initial complex of AlH(CH3)2 with BBr3 on the gas-phase ligand-exchange pathway to AlH(CH3)Br + BBr2CH3, multiplicity: singlet
functional: ωB97M-V//ωB97X-D3(BJ)
remark: not checked against measurements
relative enthalpy at 298 K (vs. separated reactants): -128.1 kJ/mol

an intermediate of the gas-phase silylation Hf(N(CH3)2)4 + SiHCl3 → Hf(N(CH3)2)3(SiCl3) + HN(CH3)2, singlet, whose only reacting bonds are the old Hf-N and the new H-N, off the path
functional: PW6B95-D3(BJ)//ωB97X-D3(BJ)
remark: not checked against measurements
relative enthalpy at 298 K (vs. separated reactants): -49.8 kJ/mol

initial complex of HfF4 with SiCl(CH3)3 on the gas-phase ligand-exchange pathway to HfClF3 + SiF(CH3)3, multiplicity: singlet
functional: ωB97M-V//ωB97X-D3(BJ)
remark: not checked against measurements
relative enthalpy at 298 K (vs. separated reactants): -43.5 kJ/mol

post-reaction complex of the abstraction Hf(CH3O)4 + NH2 → Hf(CH3O)3(HCHO) + NH3 in the gas phase, doublet state
functional: PW6B95-D3(BJ)//ωB97X-D3(BJ)
remark: not checked against measurements
relative enthalpy at 298 K (vs. separated reactants): -117.8 kJ/mol